DFT results

| Compound | Symmetry | System | Functional | Remark | Result |
|---|---|---|---|---|---|
| gamma-MoNi₃ | - | r2SCAN-optimized geometry with lattice parameters a < c < b | LAK | - | ballistic conductance per unit area across the (111) plane 0.687 ×10¹⁵ S/m² |
| ZrCd | P4/nmm, No. 129 | at the r2SCAN equilibrium geometry | HSE | - | ballistic conductance per unit area across the (001) plane 0.341 ×10¹⁵ S/m²; ballistic conductance per unit area across the (100) plane 0.580 ×10¹⁵ S/m²; ballistic conductance per unit area across the (110) plane 0.625 ×10¹⁵ S/m²; ballistic conductance per unit area across the (101) plane 0.571 ×10¹⁵ S/m²; ballistic conductance per unit area across the (111) plane 0.621 ×10¹⁵ S/m² |
| anti-rutile dititanium nitride | - | - | r2SCAN + spin-orbit coupling | not checked against measurements | ballistic conductance per unit area across the (001) plane 0.817 ×10¹⁵ S/m²; ballistic conductance per unit area across the (100) plane 0.427 ×10¹⁵ S/m²; ballistic conductance per unit area across the (110) plane 0.423 ×10¹⁵ S/m²; ballistic conductance per unit area across the (101) plane 0.738 ×10¹⁵ S/m²; ballistic conductance per unit area across the (111) plane 0.690 ×10¹⁵ S/m²; ⟨G/A⟩ in the ballistic limit, averaged over all plane normals 0.581 ×10¹⁵ S/m² |
| Lu3Ni8Al | P63/mmc | r2SCAN structure | HSE | - | ballistic conductance per unit area across the (0001) plane 0.502 ×10¹⁵ S/m²; ballistic conductance per unit area across the (101̄0) plane 0.322 ×10¹⁵ S/m²; ballistic conductance per unit area across the (112̄0) plane 0.326 ×10¹⁵ S/m²; ballistic conductance per unit area across the (101̄1) plane 0.350 ×10¹⁵ S/m² |
| Nb4CoP | P4/mcc | r2SCAN structure | r²SCAN | - | ballistic conductance per unit area across the (001) plane 0.397 ×10¹⁵ S/m²; ballistic conductance per unit area across the (100) plane 0.347 ×10¹⁵ S/m²; ballistic conductance per unit area across the (110) plane 0.359 ×10¹⁵ S/m²; ballistic conductance per unit area across the (101) plane 0.390 ×10¹⁵ S/m²; ballistic conductance per unit area across the (111) plane 0.386 ×10¹⁵ S/m² |
| LuIr3B2 | P6/mmm | r2SCAN structure | r²SCAN | - | ballistic conductance per unit area across the (0001) plane 0.664 ×10¹⁵ S/m²; ballistic conductance per unit area across the (101̄0) plane 0.341 ×10¹⁵ S/m²; ballistic conductance per unit area across the (112̄0) plane 0.343 ×10¹⁵ S/m²; ballistic conductance per unit area across the (101̄1) plane 0.605 ×10¹⁵ S/m² |
| MAX-phase Zr₂InN | - | at the r2SCAN equilibrium geometry | r2SCAN + spin-orbit coupling | - | ballistic conductance per unit area across the (0001) plane 0.400 ×10¹⁵ S/m²; ballistic conductance per unit area across the (101̄0) plane 0.380 ×10¹⁵ S/m²; ballistic conductance per unit area across the (112̄0) plane 0.379 ×10¹⁵ S/m²; ballistic conductance per unit area across the (101̄1) plane 0.389 ×10¹⁵ S/m² |
| Li₂RhGa | F4̄3m, No. 216 | at the r2SCAN equilibrium geometry | GGA-PBEsol | - | ballistic conductance per unit area across the (001) plane 0.809 ×10¹⁵ S/m²; ballistic conductance per unit area across the (110) plane 0.766 ×10¹⁵ S/m²; ballistic conductance per unit area across the (111) plane 0.766 ×10¹⁵ S/m² |